Calculated properties

SCAN+rVV10 predicts that Cr1 Mo1 N2 Nb1 W1 in P4mm, tetragonal (remark: doubtful: it includes the strain energy of another functional's geometry) has a ΔH_mix relative to NbMo2CrN2 (P4mm) and NbW2CrN2 (P4mm) of -8.569 meV atom⁻¹.